Simulation summary

We ran r²SCAN on Zr6CoAl2 (space group No. 189) and found that its formation energy from the elements is -0.33 eV atom⁻¹.

We ran r²SCAN on RaZrTi5O3N5 (space group No. 139) and found that its formation energy from the elements is -2.40 eV atom⁻¹.

When Pd12Cu6Al (space group R-3) is calculated with r²SCAN, the formation energy from the elements is -0.19 eV atom⁻¹.

We ran r2SCAN+rVV10 on Ti2Nb4Cd4Al2C3 (space group No. 166) and found that its formation energy from the elements is -0.52 eV atom⁻¹.

We ran r2SCAN+rVV10 on CaGeOSe2 (space group No. 19) and found that its formation energy from the elements is -1.59 eV atom⁻¹.

We ran vdW-DF3-opt2 on CuSbTe (space group No. 12) and found that its formation energy from the elements is 0.06 eV atom⁻¹.

When Ba8MnFe3S16 (space group No. 6) is calculated with r2SCAN+rVV10, the formation energy from the elements is -1.66 eV atom⁻¹.

When Mg2Ti3Pd19Au4 (space group No. 12) is calculated with r²SCAN, the formation energy from the elements is -0.47 eV atom⁻¹.

When PbTi(BO3)2 (space group R-3) is calculated with HSEsol, the formation energy from the elements is -2.52 eV atom⁻¹.

When Mg2P2Se6 (space group No. 148) is calculated with HSE06, the formation energy from the elements is -0.72 eV atom⁻¹.

We ran r²SCAN on CsNaSn2O3 (space group No. 155) and found that its formation energy from the elements is -1.55 eV atom⁻¹.

When Mg2Ni2Ta2O9 (space group No. 158) is calculated with r2SCAN+U, the formation energy from the elements is -2.67 eV atom⁻¹.

We ran r²SCAN on Mn4Al4Ge (space group No. 129) and found that its formation energy from the elements is -0.28 eV atom⁻¹.

When La3Bi5O12 (space group No. 217) is calculated with r²SCAN, the formation energy from the elements is -2.25 eV atom⁻¹.

We ran r²SCAN on Ca3Y2S6 (space group No. 12) and found that its formation energy from the elements is -2.43 eV atom⁻¹.

We ran r²SCAN on YHfNbO6 (space group P2/c) and found that its formation energy from the elements is -3.54 eV atom⁻¹.